DFT results

amorphous In-Ga mixed oxide with a molar In-to-Ga ratio of 1:2, O atom (bonded to 3 In; 3.52 Å from the defect) at interstitial H (charge -1; as a hydroxyl; nearest metals Ga at 2.5 Å, In at 2.6 Å, Ga at 2.8 Å, In at 2.9 Å and Ga at 2.9 Å) / r²SCAN (remark: not checked against measurements; a learned potential made the glass; metals trap two of the electrons, and in HSE06 such forms are almost never as stable as charge +1; includes a lasting rearrangement of the glass; without the cell's charged background, about 0.2 eV higher per unit of positive charge; with the core hole its sign may differ) / initial-state contribution to the O 1s binding energy shift from the average over O atoms in the defect-free film: -0.51 eV / initial-state chemical shift of the O 1s XPS binding energy from the same atom's defect-free value: 0.01 eV
amorphous Ga-Zn oxide (Ga:Zn = 1:2), O atom (bonded to 1 Ga and 2 Zn; 3.17 Å from the defect) at an O vacancy with one H 3.9 Å away (charge -1; as H on metal; the missing O was bonded to 4 Zn; the metals nearest to the vacant site are Zn at 1.6 Å, Zn at 1.8 Å, Zn at 1.9 Å, Zn at 2.1 Å and Zn at 2.9 Å) / r²SCAN (remark: not checked against measurements; a learned potential made the glass; it may ionize in a larger cell; metals trap two of the electrons, and in HSE06 such forms are almost never as stable as charge +1; without the cell's charged background, about 0.2 eV higher per unit of positive charge; with the core hole its sign may differ) / initial-state contribution to the O 1s binding energy shift from the average over O atoms in the defect-free film: -0.47 eV / initial-state chemical shift of the O 1s XPS binding energy from the same atom's defect-free value: -0.29 eV
amorphous Ga2O3, O atom (bonded to 3 Ga; 3.97 Å from the defect) at an O vacancy holding one H (charge +1; as H on metal; the missing O was bonded to 3 Ga; nearest metals Ga at 1.7 Å, Ga at 1.9 Å, Ga at 2.3 Å, Ga at 3.0 Å and Ga at 3.7 Å) / r²SCAN (remark: not checked against measurements; a learned potential made the glass; without the cell's charged background, about 0.2 eV higher per unit of positive charge; with the core hole its sign may differ) / initial-state contribution to the O 1s binding energy shift from the average over O atoms in the defect-free film: 0.46 eV / initial-state chemical shift of the O 1s XPS binding energy from the same atom's defect-free value: 0.09 eV
a-In–Ga–Zn–O with cation ratio In:Ga:Zn = 3:2:1, O atom (bonded to 1 In and 2 Ga; 3.11 Å from the defect) at an O vacancy (charge 0; the missing O was bonded to 1 In and 2 Ga; nearest metals Ga at 1.5 Å, Ga at 1.7 Å, In at 2.7 Å, Ga at 3.3 Å and Zn at 3.6 Å) / r²SCAN (remark: not checked against measurements; a learned potential made the glass; with the core hole its sign may differ) / initial-state contribution to the O 1s binding energy shift from the average over O atoms in the defect-free film: -0.23 eV / initial-state chemical shift of the O 1s XPS binding energy from the same atom's defect-free value: -0.10 eV
amorphous Ga-Zn mixed oxide with a molar Ga-to-Zn ratio of 2:1, O atom (bonded to 2 Ga and 1 Zn; 3.71 Å from the defect) at interstitial H (charge -1; as a hydroxyl; nearest metals Zn at 2.3 Å, Ga at 2.5 Å, Ga at 3.1 Å, Zn at 3.4 Å and Ga at 3.4 Å) / r²SCAN (remark: not checked against measurements; a learned potential made the glass; metals trap two of the electrons; without the cell's charged background, about 0.2 eV higher per unit of positive charge; with the core hole its sign may differ) / initial-state contribution to the O 1s binding energy shift from the average over O atoms in the defect-free film: 0.18 eV / initial-state chemical shift of the O 1s XPS binding energy from the same atom's defect-free value: 0.00 eV
a-In–Ga–Zn–O with cation ratio In:Ga:Zn = 1:2:1, O atom (bonded to 1 In, 2 Ga and 1 Zn; 2.70 Å from the defect) at an O vacancy holding two H (charge 0; as two H on metals; the missing O was bonded to 2 In, 1 Ga and 1 Zn; nearest metals Zn at 2.1 Å, In at 2.2 Å, Ga at 2.3 Å, In at 2.4 Å and In at 3.3 Å) / r²SCAN (remark: not checked against measurements; a learned potential made the glass; with the core hole its sign may differ) / initial-state contribution to the O 1s binding energy shift from the average over O atoms in the defect-free film: -0.07 eV / initial-state chemical shift of the O 1s XPS binding energy from the same atom's defect-free value: -0.16 eV
amorphous In-Zn mixed oxide with a molar In-to-Zn ratio of 1:2, O atom (bonded to 4 Zn; 3.14 Å from the defect) at an O vacancy holding two H (charge +2; as one H on metal and a hydroxyl; the missing O was bonded to 1 In and 3 Zn; nearest metals Zn at 1.7 Å, In at 1.9 Å, Zn at 2.2 Å, Zn at 2.7 Å and In at 3.3 Å) / r²SCAN (remark: not checked against measurements; a learned potential made the glass; without the cell's charged background, about 0.2 eV higher per unit of positive charge; with the core hole its sign may differ) / initial-state contribution to the O 1s binding energy shift from the average over O atoms in the defect-free film: 0.67 eV / initial-state chemical shift of the O 1s XPS binding energy from the same atom's defect-free value: 0.19 eV